Calculated properties

amorphous indium-gallium oxide (1:5 In:Ga), O atom (bonded to 1 In and 2 Ga at 1.80 to 2.18 Å), undefected host, quenched structure no. 6 by LAK on r2SCAN geometries (remark: such values missed their lab check; a learned potential made the glass) => ¹⁷O C_Q 4.82 MHz
rhombohedral Bi2Te3 (R-3m), interstitial Pd by r2SCAN+rVV10 with HSE06 band edges (remark: a lower state may be missing; a further charge may be stable; this method missed its lab check) => single stable charge state of the dopant 0.00 e
O vacancy with added H and OH near the interface of SiO2 on Si(001) (model 3), 0.4 Å from interface 1 on the amorphous SiO$_{2}$ side by HSE06 (remark: one site in one model; shallow levels aren't counted; a lower structure may be missing; its depth differs with its charge) => most stable charge state over the full Si bandgap 0.00 e
wurtzite AlN (P63mc), Mg on Al's site next to a vacancy of N, charge -1, spin 1/2, about Cs symmetry, nucleus: N with 3 Al at 1.85 Å and 1 Mg at 2.07 Å, 4.87 Å from the atom with the most spin by HSE06 => ¹⁴N A-tensor eigenvalue of smallest magnitude 3.26 MHz, intermediate-magnitude principal value of the ¹⁴N hyperfine tensor 3.31 MHz, A(¹⁴N) principal value (largest in magnitude) 4.25 MHz, core polarisation term of the ¹⁴N isotropic HFCC -0.16 MHz
the reaction HCOOH* → HCO* + OH* on Ir(211) precovered with 1.6 (MeCp) per nm², 1.82 nm² cell by RPBE//rev-vdW-DF2 => E$_{a}$ from the adsorbed reactant 0.53 eV, reverse activation barrier from the separately adsorbed products 1.34 eV
the reaction SiF3N(CH3)2* → N(CH3)2* + SiF3* on Ni/Si-terminated NiSi(010) (axes b < a < c) by rev-vdW-DF2 (remark: not checked against measurements) => ΔE of reaction with adsorbates at infinite separation -0.72 eV
reaction Mo((CH3)3CN)2(CH3NCH2)(N(CH3)2)* → Mo((CH3)3CN)2(N(CH3)2)* + CH3NCH2* on Mo/Si-terminated tetragonal MoSi2(110) by harmonic transition-state theory on RPBE//rev-vdW-DF2 (remark: the barrier may be too low, as DFT didn't follow the whole path) => log10 of the forward rate constant in s⁻¹ at 200 °C 11.9, log10 of the forward rate constant in s⁻¹ at 300 °C 12.1, log10 of the forward rate constant in s⁻¹ at 400 °C 12.3, lg(k$_{rev}$/s⁻¹) at 300 °C, site-normalised, unit coverages -2.4
5-atom Ni nanocluster on the (101) face of α-cristobalite SiO$_{2}$ carrying 2.4 Me3SiO groups/nm² and 2.4 OH groups/nm², putative global minimum, unreacted with the surface by PBEsol (remark: the same calculation in r2SCAN+rVV10 missed its lab check; may include a change of the surface itself; an atom lies within the surface; includes the cost of raising sunken adatoms to the surface; rests on an intact structure that is metastable against reacting with the surface) => E$_{b}$/n relative to isolated adatoms (positive = attractive) 0.78 eV, E_(N−1) + E$_{1}$ − E$_{N}$ (adsorbed clusters and isolated adatom) 1.17 eV
amorphous gallium-zinc oxide (5:1 Ga:Zn), O atom (bonded to 3 Ga; 3.90 Å from the defect) at interstitial H (charge +1; as a hydroxyl; nearest metals Ga at 2.4 Å, Ga at 2.5 Å, Ga at 2.5 Å, Zn at 3.0 Å and Ga at 3.1 Å) by r2SCAN (remark: not checked against measurements; a learned potential made the glass; without the cell's charged background, about 0.2 eV higher per unit of positive charge; with the core hole its sign may differ) => O 1s binding energy shift in the initial-state approximation, relative to the O mean in the pristine film 0.08 eV, initial-state O 1s core-level binding energy shift relative to the same atom in the defect-free structure 0.20 eV
hafnium zirconium oxide HfZrO$_{4}$ (Pc), C atom occupying an O lattice site, initial O site with Hf×2, Zr×2 at ⟨d⟩ = 2.19 Å, final O site after gaining an electron with Hf×2, Zr×2 at ⟨d⟩ = 2.19 Å, spin moment 0 μB at q = +4, 1 μB at q = +3, metastable configuration for q = +3 by DD-r2SCAN (remark: it has rearranged away from the named sites; the host also self-traps holes; such values missed their lab check) => vertical emission energy for radiative capture of a hole by the defect in charge state +3 3.28 eV
amorphous Al2O3 with 7.2 OH per nm², C atom (bonded to H and 2 C; one of 4 alike) of intact adsorbed benzotriazole, coverage 0.90 per nm² by HSE06 ΔSCF on r2SCAN+rVV10 geometries (remark: not checked against measurements; one small patch, and a learned potential made the glass; the surface is metastable, as it has a lower form) => core-level C 1s binding-energy shift (relative to C bonded to H and 2 C in gaseous benzotriazole, a mean over 4 such atoms) 0.01 eV
monoclinic ZrO2 (P21/c), interstitial N, net spin 0 μB at charge +3 and 1 μB at charge +2 by HSE06 (remark: the host also self-traps holes; such barriers missed their lab check, and real ones can be far lower) => classical hole-capture energy barrier from the crossing of the configuration-coordinate curves, initial charge +2 0.00 eV, E$_{b}$ (Marcus), hole capture, q = +2 0.00 eV
KTaO3 (Pm-3m), cubic perovskite structure, in shear on (001) along [110], other stresses relaxed by PBEsol (remark: past the first instability in r2SCAN) => Cauchy shear stress τ under 49% shear deformation 36.1 GPa
CH$_{3}$F adsorbate on the Si termination of HfSi(210) (axis convention b < c < a) by rev-vdW-DF2 => change in zero-point vibrational energy (ZPVE) upon adsorption 0.04 eV, net QTAIM charge on the adsorbate -0.04 e, ΔΦ (after minus before adsorption) at one adsorbate per 1.07 nm² -0.69 eV, highest harmonic vibrational frequency of the adsorbate 3081 cm⁻¹
amorphous oxide with a metal composition of In:Ga:Zn = 4:2:3, O atom (neighbours Zn at 1.92 Å (which has 3 O), Ga at 2.10 Å (5 O), In at 2.10 Å (5 O), In at 2.58 Å (6 O); 3.3 Å from the defect) at an O vacancy (charge 0; the missing O was bonded to 1 In, 1 Ga and 1 Zn; nearest metals Ga at 1.5 Å, In at 1.7 Å, Zn at 2.3 Å, In at 3.2 Å and Zn at 3.4 Å), spectrum broadened by 1 eV, photon energies calibrated using the experimental ZnO peak by r2SCAN with half a core hole (remark: such values missed their lab check; a learned potential made the glass) => leading-edge position of the O K-edge XAS at σ$_{abs}$ = 0.25 Mb 531.39 eV, intensity-weighted mean energy of the O K-edge absorption (528–548 eV) 538.30 eV, O K-edge XANES peak energy (peak 1 of 4) 533.1 eV, energy of the 2nd of 4 peaks in the O K-edge XANES 536.1 eV, position of the 3rd of 4 oxygen K-edge X-ray absorption peaks 540.2 eV, O K-edge XAS peak position (4th of 4 peaks) 546.9 eV
extra antimony atom in organosilicate glass (SiCOH) with one methyl group per three Si, charge state 0, averaged over the lowest-energy site in each cell by r2SCAN+rVV10 on r2SCAN geometries (remark: not checked against measurements; the glass is a bond-switching model) => E$_{sol}$ (ref. bulk Sb) 1.99 eV, solution energy (atomic Sb reference) -0.80 eV
bare monoclinic HfO2(001), ordered monolayer of the carboxylic acid C8H8O2 (R-COOH → RCOO* + H*, R = benzyl, H* on a surface anion), 3.79 molecules per nm², 2 per cell by r2SCAN+rVV10 on rev-vdW-DF2 geometries (remark: not checked against measurements; the surface may rebuild to a lower form; includes a rearrangement of the surface) => energy of reaction per attached molecule starting from the unfunctionalised substrate and the gas (negative if downhill) -3.14 eV
NF3 adsorbed on bare Ni(111), coverage 1.20 per nm², intact by r2SCAN+rVV10 (remark: at best metastable, as a reacted form is lower in r2SCAN+rVV10) => surface deformation energy 0.10 eV, E(adsorbate in adsorbed geometry) − E(relaxed free adsorbate) 0.01 eV, interaction energy (E$_{int}$) of the distorted fragments, adsorbate and surface -0.54 eV, non-local van der Waals contribution to the adsorption energy -0.25 eV, adsorption-induced change in zero-point energy 0.00 eV, highest harmonic wavenumber of the adsorbate 794 cm⁻¹
amorphous form of Ga$_{2}$O$_{3}$, O atom (neighbours Ga at 1.85 Å (which has 4 O), Ga at 1.87 Å (4 O), Ga at 1.95 Å (5 O); 3.12 Å from the defect) at an O vacancy (charge 0; the missing O was bonded to 3 Ga; nearest metals Ga at 1.6 Å, Ga at 1.7 Å, Ga at 1.8 Å, Ga at 3.2 Å and Ga at 3.4 Å) by r2SCAN with a full core hole (remark: such values missed their lab check; a learned potential made the glass) => O K-edge XANES onset shift (same atom, with defect minus without) -0.03 eV, O K-edge NEXAFS centroid shift referenced to the same atom without the defect -0.06 eV
amorphous Ga-Zn oxide (Ga:Zn = 1:5), O atom (bonded to 4 Zn; 3.17 Å from the defect) at an O vacancy holding one H (charge +1; as H on metal; the missing O was bonded to 4 Zn; nearest metals Zn at 1.6 Å, Zn at 2.0 Å, Zn at 2.1 Å, Zn at 2.9 Å and Zn at 3.5 Å) by r2SCAN (remark: not checked against measurements; a learned potential made the glass; without the cell's charged background, about 0.2 eV higher per unit of positive charge; with the core hole its sign may differ) => O 1s binding energy shift in the initial-state approximation, relative to the O mean in the pristine film 0.30 eV, initial-state O 1s core-level binding energy shift relative to the same atom in the defect-free structure 0.03 eV
reaction Ru(cymene)(tmm)* → Ru(cyclo[C(CH(CH3)2)CHCHC(CH2)CHCH])(tmm)* + H* on Ru(0001) precovered with 7.5 CO per nm², 1.59 nm² cell, cymene: p-cymene, tmm: trimethylenemethane by rev-vdW-DF2 (remark: this method missed its lab check on clean surfaces' barriers) => E$_{a}$ from the adsorbed reactant 0.50 eV, change in apparent activation energy relative to the clean surface, both measured from the gas phase 0.13 eV
SiN:H (Si-rich, amorphous, H content 13 at.%, model Si$_{52}$N$_{56}$H$_{16}$), reaction Si-H + H2 → Si-H + H2 of one molecule with one Si-H bond, at one 1.48 Å bond picked as typical, with the attacked Si bonded to 1 H and 3 N, and the leaving H to 1 Si, in the product by r2SCAN+rVV10 (remark: the glass is a bond-switching model) => distance between the attacked Si and the attacking H of the molecule 1.48 angstrom
polar Pca2₁ phase of ZrO$_{2}$ with 6.25 cat.% La and 6.25 cat.% Ta, (001) epitaxial film, biaxial strain of +2%, alloy modelled by one Zr$_{28}$La$_{2}$Ta$_{2}$O$_{64}$ SQS, spatially uniform switching via a tetragonal structure by r2SCAN (remark: not checked against measurements; probably an upper bound; the tetragonal structure is distorted) => ΔE$_{sw}$ (switching barrier) 4.4 meV per formula unit
beta-Si3N4 (P63/m), Ti on Si's site next to interstitial H, in its lowest form at each charge by r2SCAN (remark: the supercell may bias an open shell's anisotropy; not checked against measurements) => rate of change of formation energy with (001) in-plane biaxial tensile strain at charge 0 -199 meV/%, lowest slope of formation energy vs. tensile strain among defect orientations, uniaxial stress along [100], charge 0 -128 meV/%, rate of change of the formation energy with uniaxial-stress tensile strain along [100], q = 0, highest value over orientations 15 meV/%
4H-SiC, As atom occupying a Si lattice site next to a Cl atom occupying a C lattice site, on the C h site and the Si h site, net spin polarization 1 μB in the +1 charge state and 0 μB in the 0 charge state by HISS (remark: depends on the cell's size; such barriers missed their lab check, and real ones can be far lower) => classical electron-capture energy barrier from the crossing of the configuration-coordinate curves, initial charge +1 0.12 eV, Marcus activation energy for electron capture by the defect in charge state +1 0.02 eV
a P vacancy with added F near the interface of pseudomorphic In0.5Ga0.5As on InP(001), 2.3 Å into the InP from interface 1 by HISS (remark: one site in one model; includes a wider rearrangement of the stack; its depth differs with its charge; not checked against measurements) => F binding energy at fixed charge state q = -1 (free-atom reference, positive = bound) 4.48 eV
bare Ta(110) surface, ordered monolayer of the alkyne C12H5F17 (R-C≡CH → RCC* + ½ H2, R = 1H,1H,2H,2H-perfluorodecyl) by BEEF-vdW on rev-vdW-DF2 geometries (remark: not checked against measurements; a small difference, which magnifies errors) => grafting energy per additional molecule between grafting densities of 2.61 and 3.26 nm⁻² (negative = favourable) -5.2 eV, grafting energy per additional molecule between grafting densities of 3.26 and 3.72 nm⁻² (negative = favourable) -3.6 eV
oxygen in-diffusion at Pd(111), 15.1 O/nm² (9/cell), weakest-bound adatom, surface → subsurface (≤ 2.15 Å deep), most stable site of each, rest on the surface by r2SCAN+rVV10 on rescaled rev-vdW-DF2 geometries (remark: not checked against measurements; metastable, as a structure with a displaced host atom lies over 1 eV lower; the highest saddle may be that of a move along the surface; the saddle leads to a state with a displaced host atom; not the effective barrier, as the route passes a lower minimum that would trap the atom) => energy of the saddle point relative to the starting site, without zero-point energy 0.60 eV
amorphous In-Zn oxide (In:Zn = 1:1), In atom (bonded to 4 O and 1 H; to 5 O without the defect; 1.99 Å from the defect) at an O vacancy holding one H (charge +1; as H on metal; the missing O was bonded to 2 In and 2 Zn; nearest metals Zn at 1.9 Å, In at 2.1 Å, In at 2.2 Å, Zn at 2.3 Å and Zn at 3.0 Å) by r2SCAN (remark: such values missed their lab check, which had only other elements; a learned potential made the glass) => ¹¹⁵In quadrupolar coupling constant C_Q -151 MHz, asymmetry parameter of the nuclear quadrupole interaction 0.34
MoF$_{6}$* + SiCl$_{3}$* → MoF$_{5}$* + SiCl$_{3}$F* step on the (110) surface of Mo$_{5}$Si$_{3}$ with Si termination by harmonic transition-state theory on optB88-vdW//rev-vdW-DF2 (remark: the same calculation in rev-vdW-DF2 missed its lab check on barriers; further bonds break past the saddle) => log10 of the forward rate constant in s⁻¹ at 200 °C, per site at unit coverages -3.1, log10 of the forward rate constant in s⁻¹ at 300 °C, per site at unit coverages -0.3, log10 of the forward rate constant in s⁻¹ at 400 °C, per site at unit coverages 1.7, lg(k$_{rev}$/s⁻¹) at 300 °C, site-normalised, unit coverages -5.6
bare Rh(111) surface, ordered monolayer of the phosphonic acid C12H11O3P (R-PO(OH)2 → RPO3H* + ½ H2, R = biphenyl-4-yl) by rev-vdW-DF2 (remark: not checked against measurements; a small difference, which magnifies errors) => grafting energy per additional molecule between grafting densities of 3.22 and 4.02 nm⁻² (negative = favourable) -3.1 eV, grafting energy per additional molecule between grafting densities of 4.02 and 4.60 nm⁻² (negative = favourable) -0.4 eV
gas-phase ion-pair formation e⁻ + MoO2Cl(NMe2) → MoO2Cl⁻ + NMe2⁺ (rearranged) + e⁻ by r2SCAN-D4//ωB97X-D3(BJ) (remark: not checked against measurements; a ground state's spin is unsure) => thermochemical threshold at 0 K 7.29 eV